TPSS gives cubic perovskite PbHfO3 a bulk modulus B_0 of 175 GPa. Experimentally, PbHfO3 (orthorhombic perovskite, Pbam) has a bulk modulus of 142 GPa.